GaAlN2 [Pmc21], neutral Al vacancy, 32-atom cell
functional: PBEsol
mean outward relaxation of the nearest neighbours around the defect: 0.200 Å
maximum host-atom displacement: 0.223 Å

cubic Laves phase PbAu2, neutral Pb monovacancy (V_Pb), 24-atom cell
functional: PBEsol
theoretical energy gap between occupied and unoccupied states: 0.000 eV